Computed values

At the rev-vdW-DF2 level, CHNC(CH3)NC adsorbed on the Ru(0001) surface shows a net Bader charge on the adsorbate of -0.89 e, a work function change on adsorption (one adsorbate per 1.02 nm²) of -0.63 eV and a highest harmonic wavenumber of the adsorbate of 3065 cm-1.

According to rev-vdW-DF2, Mo(CO)2 adsorbed on Mo(110) precovered with 8.9 CO per nm² (1.12 nm² cell) (remark: an adsorbed state may be short-lived) has a net Bader charge on the adsorbate of -1.23 e, a work function change on adsorption of -0.09 eV and a highest harmonic wavenumber of the adsorbate of 1359 cm-1.